wurtzite CdTe (space group P63mc) by PET-OMAD-S (machine-learned potential) → shear modulus (VRH average) 13.04 GPa, Young's modulus (Voigt–Reuss–Hill average) 35.33 GPa, elastic stiffness coefficient c11 57.93 GPa, elastic stiffness coefficient c12 33.95 GPa, elastic stiffness coefficient c13 27.89 GPa, elastic stiffness coefficient c33 68.59 GPa; vs observed: CdTe (F-43m): shear modulus = 14 GPa (polycrystal, 298 K), Young's modulus = 38 GPa (polycrystal, 298 K)
Ge1 Pt4 Si3 Y2 (space group P-4m2), neutral Y on the Pt site (YPt) (site 1 of 3), 30-atom cell, from the pure elements by PET-OMat-S (machine-learned potential) → ΔEf 1.90 eV
As2Te3 (arsenic telluride) (space group P-1), P substituting for As (PAs), 1 in 14 by LDA (remark: doubtful: it includes the strain energy of another functional's geometry) → energy of substitution 0.56 eV
La2 P2 Pt1 Rh1 (space group P3m1) by LDA → density of electronic states g(E) within roughly 0.4 eV on either side of the Fermi level 0.483 states/eV per atom
As1 In4 Na4 P3 (space group P1) by GGA-PBEsol (remark: doubtful) → ⟨ε∞⟩ 10.92, directionally averaged long-wavelength refractive index 3.305
Nb1 V2 W9 (space group Immm) by PET-OMAD-S (machine-learned potential) → bulk modulus B0 264 GPa
PtPd2Ag3 (space group P-3m1) by r2SCAN-L → density of electronic states g(E) within roughly 0.4 eV on either side of the Fermi level 0.652 states/eV per atom
W1 Zn3 Zr4 (space group P4/mmm), Ni substituting for Zn (NiZn) (next to 1 W, 5 Zn and 8 Zr), 1 in 12 by HSE → energy of substitution 0.40 eV
Al4 Au3 Ga1 La2 (space group P-4m2), neutral Al vacancy defect (VAl) (site 3 of 3), 30-atom cell, from the pure elements by GGA-PBEsol (remark: doubtful) → ΔEf 1.68 eV
Ag1 Au1 K2 Te2 (space group P-6m2), (11-20) facet, 9.4 Å film by GGA-PBEsol → surface formation energy 0.35 J m-2
Al3 Cu2 (space group P-3m1), Sc substituting for Cu (ScCu), 1 in 18 by HSE → energy of substitution 1.84 eV
Al1 C2 Mn4 Sn1 (space group P-6m2), (11-20) facet, 7.3 Å film by HSE (remark: not the ground state) → calculated band gap Eg 0.00 eV
Mg1 S4 Zn3 (space group Cm), Ga substituting for Zn (GaZn) (site 1 of 3), 1 in 12 by vdW-DF-C09 (remark: doubtful: the moment doesn't fit the electron count, so bands are partly filled on this k-mesh) → total spin magnetic moment of the cell 0.555 Bohr magnetons, largest single-site spin moment (m_max) 0.169 Bohr magnetons
Ag2 Ge1 Hg1 S1 Te3 (space group P1) by r²SCAN → V/N 29.7 Å³ per atom
CaO2 (calcium peroxide), thin film exposing the (001) face, about 14 Å thick, with Mg for the outermost Ca by HSE → ionization potential (IP) 6.15 eV
Mg6Pt8ZnCd (space group Cmmm) by r²SCAN → density of electronic states g(E) within roughly 0.4 eV on either side of the Fermi level 0.216 states/eV per atom, mixing energy relative to Mg3Pt4Zn and Mg3Pt4Cd in the I4/mmm structure 4.925 meV/atom
TlCrC2O6 (space group R-3), neutral O vacancy, 30-atom cell by GGA-PBEsol → total spin magnetic moment of the cell 9 Bohr magnetons, largest single-site spin moment (m_max) 2.546 Bohr magnetons
CrIr2Rh (space group I-4m2), (100) surface, 3.8 Å film by r2SCAN+rVV10 (remark: doubtful) → WF 4.77 eV
Mg1 Pb6 S7 (space group C2/m) by r²SCAN → directional harmonic mean hole mass ⟨1/mh*⟩⁻¹ 0.286 m0
Mg4 Sb1 Sn1 (space group P4/mmm), (101) facet, 7.8 Å film by r²SCAN → WF 3.62 eV
La3P2S (space group P-3m1), (11-20) surface, 10.5 Å film by r²SCAN → surface formation energy 1.24 J m-2
Ti3VC2N2 (space group Cm) by HISS → calculated band gap Eg 0.00 eV
Ti5Mo3 (space group Pmm2), Ta substituting for Ti (site 1 of 4), 1 in 20 by MACE-MPA-0 (machine-learned potential) → energy of substitution -0.21 eV
Al1 Ni1 S2 (space group I-42d), (110) facet, 5.5 Å film by r²SCAN (remark: doubtful: it includes the strain energy of another functional's geometry) → surface formation energy 0.47 J m-2
CrTi2NbN4 (space group R3m), neutral N interstitial, 32-atom cell by r²SCAN (remark: doubtful) → total spin magnetic moment of the cell 9.715 Bohr magnetons
MgZn5O6 (space group C2/m), (100) surface, 6.4 Å film by EV93 → CBM depth below vacuum 3.26 eV
C2 Hf1 N2 Nb3 (space group Cm), neutral C on the N site (CN) (next to 2 Hf and 4 Nb), 32-atom cell, from the pure elements by r²SCAN → ΔEf 1.57 eV
Ag1 Bi1 F2 S1 (space group Cmcm), (110) facet, 11.0 Å film by HSE03 (remark: doubtful: it includes the strain energy of another functional's geometry) → surface formation energy 0.15 J m-2
Ru4Ag2Cu5Ni (space group Cm) by HSE → density of electronic states g(E) within roughly 0.4 eV on either side of the Fermi level 0.659 states/eV per atom
Mg3 O8 Sn2 Zn1 (space group Imm2), neutral Zn on the Sn site (ZnSn), 28-atom cell by LDA → total spin magnetic moment of the cell 1.974 Bohr magnetons, largest single-site spin moment (m_max) 0.282 Bohr magnetons
In3 Pd7 (space group C2/m), neutral Pd vacancy defect (VPd) (site 1 of 4), 30-atom cell by r²SCAN → density of electronic states g(E) within roughly 0.4 eV on either side of the Fermi level 0.321 states/eV per atom
Co1 Fe2 Ge8 Ni1 (space group Immm) by HSE → density of electronic states g(E) within roughly 0.4 eV on either side of the Fermi level 0.210 states/eV per atom, spin polarization near EF -2.56 %, largest single-site spin moment (m_max) 1.758 Bohr magnetons